gallium arsenide, Rh replacing Ga (Rh_Ga), total magnetic moment 0 μB for q = +2 and 1 μB for q = +1 / DFT-HSE06 (remark: one charge would lose its carrier to a band) / E(2+/+) - E_VBM -0.01 eV / E_CBM - E(2+/+) 1.36 eV
N2H4 adsorbed on Ru(0001) with an O precoverage of 5.9 nm⁻², cell cross-section 1.02 nm^2 / rev-vdW-DF2 / ΔΦ_ads -1.44 eV
an O vacancy near the interface of amorphous La2O3 on amorphous HfO2, 5.4 Å into the amorphous HfO2 from interface 1, at a site bonded to 3 Hf / DFT-HSE06 (remark: one site in one model; the carrier is trapped on other atoms nearby) / M_tot (spin) for charge state -1 1 μ_B / minimum hafnium–hafnium separation across the vacancy in the -1 charge state 3.08 Å / max. Hirshfeld spin per atom (Hf, q = -1) 0.31 μ_B
Ta–O bond cleavage in TaO(OH)2-OTaO(OH)2 (a cluster model of Ta2O5) by HF2⁻ in aqueous solution, explicit solvation by 2 further H2O, 1 mol dm⁻³ etchant, mechanism in which the metal first coordinates the new ligand / ωB97M-V/SMD//B3LYP-D4 (remark: this method missed its lab check; includes the metal's uptake of water; the metal may hold too few waters; forms with a further bridge, which can be much lower, were left out) / reactant complex (RC) electronic energy relative to infinitely separated reactants -101.2 kJ/mol / ΔE_elec of TS1 (Ta–F formation, H transfer) vs. separated reactants -109.9 kJ/mol / electronic energy change from the separated reactants to the first intermediate (metal bearing a new group other than water, bond still intact) -162.7 kJ/mol / ΔE_el(TS2, Ta–F formation) vs. separated reactants -159.5 kJ/mol / relative electronic energy of intermediate 2 with the bond uncleaved and a new ligand other than water at the metal center (separated reactants = 0) -232.0 kJ/mol / electronic energy of the third transition state (Ta–O bond breaking) with respect to the separated reactants -164.0 kJ/mol
near-interface N_O plus H in an a-HfO2/a-In2O3 stack, 5.5 Å into the a-In2O3 from interface 1 / TASK (remark: one site in one model; a metastable level in HSE06; the glass itself may hold the carrier; the passivant doesn't stay bonded at the defect; includes a wider rearrangement of the stack; the same calculation in HSE06 missed its lab check) / Fermi level above the amorphous In2O3 VBM at which charge states +2 and +1 have equal formation energy 0.25 eV
aluminum nitride, Zr replacing Al neighboring a native N interstitial (Zr_Al–N_i), charge -2, atom: N with 5 Al at 1.94 to 2.05 Å, 1 Zr at 2.12 Å and 3 N at 2.28 to 2.31 Å, part of the defect / HSE06 ΔSCF on r2SCAN geometries (remark: such values missed their lab check) / binding-energy shift of the N 1s photoemission peak from its position in the defect-free material -3.11 eV
Si dangling bond backed by three C near the nitrided SiO2/4H-SiC interface on the polar faces, 0.7 Å into the 4H-SiC from interface 1, the Si face, (0001), of 4H-SiC against nitrided SiO2, total charge 0, reaction: Si• + H2S → Si-SH + H / DFT-r2SCAN (remark: one path at one site in one model; the bonds that change differ from those named; the end was held apart, and is no minimum; not checked against measurements) / E_FS relative to neutral DB + H2S(g) 0.82 eV
additional Cl atom in a-Ir45Ta55, one supercell, lowest-energy site, neighbors Ta 2.41, Ta 2.42, Ta 2.49, Ta 2.52, Ta 2.52, Ta 2.69 Å, no zero-point energy / RPBE on rescaled r2SCAN geometries (remark: not checked against measurements; the glass itself settled at a site, which makes this unsure; a most stable site has a host atom moved to another place, and a lower one may have been missed; a learned potential made the glass) / energy of solution per solute atom at the most favorable site with respect to gas-phase Cl2 0.95 eV
the gas-phase dissociative electron attachment e⁻ + PtCp(OH) → PtCp⁻ + OH / CCSD(T)//ωB97X-D3(BJ) (remark: not checked against measurements) / minimum energy thermochemically required for the reaction at 0 K 2.39 eV
loss of one H atom from adsorbed N2H4 to the Ir(111) surface, leaving NH2NH* and H*, at a chlorine precoverage of 7.8 atoms per nm², simulation cell of 1.03 nm² in the surface plane / RPBE//rev-vdW-DF2 (remark: not checked against measurements; the layer rearranges into a higher form than its reference, and a lower one may exist; the search may have missed a lower arrangement of the layer) / energy of reaction with all species adsorbed separately 0.86 eV
zirconium silicate (space group I41/amd), N replacing O neighboring the O vacancy (N_O–V_O), charge 0, spin 1/2, about Cs symmetry, nucleus: Zr with 6 O at 2.07 to 2.27 Å and 1 N at 2.12 Å, 3.06 Å from the atom with the most spin / PBEsol on HSE06 geometries (remark: this charge is never the stable one) / ⁹¹Zr quadrupole coupling constant C_Q -41.5 MHz / Voronoi spin population of the atom 0.055 electrons
sapphire (alumina), La replacing Al neighboring Si replacing Al (La_Al–Si_Al), charge +1, atom: O with 1 Si at 1.84 Å, 2 Al at 1.85 to 1.92 Å and 1 La at 2.52 Å, 1.8 Å from the defect / PBEsol ΔSCF on r2SCAN geometries (remark: such values missed their lab check) / binding-energy shift of the O 1s photoemission peak from its position in the defect-free material 0.30 eV
tantalum adatom on rhodium (100) / transition-state theory on r2SCAN+rVV10 (remark: this method missed its lab check on barriers; the adatom is metastable, as it's lower once it enters or rearranges the surface; the program warned about an electronic state) / rate constant k_hop(25 °C) per path, easiest direction 1.3e-11 s⁻¹ / rate constant k_hop(100 °C) per path, easiest direction 5.8e-07 s⁻¹ / rate constant k_hop(250 °C) per path, easiest direction 0.12 s⁻¹ / rate constant k_hop(400 °C) per path, easiest direction 100 s⁻¹
near-surface diffusion of O deeper into Co/Si-terminated CoSi2(110), 1.2 O/nm², most stable site at depth ≤ 2.15 Å → most stable site at 2.15–4.3 Å depth / BEEF-vdW on rescaled rev-vdW-DF2 geometries (remark: not checked against measurements; not the effective barrier, as the route passes a lower minimum that would trap the atom) / energy of the saddle point relative to the starting site, without zero-point energy 0.58 eV
gaseous TaCl5(thf), name: pentachloro(tetrahydrofuran)tantalum / G0W0@ωB97X-D3(BJ)//ωB97X-D3(BJ) (remark: not checked against measurements) / negative of the energy of occupied level 25 relative to vacuum, counted from the highest, degenerate levels grouped 25.3 eV / negative of the energy of occupied level 26 relative to vacuum, counted from the highest, degenerate levels grouped 26.0 eV / negative of the energy of occupied level 27 relative to vacuum, counted from the highest, degenerate levels grouped 33.2 eV
tetragonal strontium titanate (space group I4/mcm), F replacing O neighboring Mg replacing Ti (F_O–Mg_Ti), charge state 0, S = 1/2, at the O site coordinated by 4 Sr and 2 Ti at an average distance of 2.49 Å, approximately C1 symmetry / DFT-HSE06 (remark: this charge is never the stable one; some of the distortion may be the host's own) / total spin population on the F atoms 0.00 electrons / total spin population on the Mg atoms 0.00 electrons / total spin population on the O atoms 1.06 electrons / total spin population on the Sr atoms -0.01 electrons / total spin population on the Ti atoms -0.05 electrons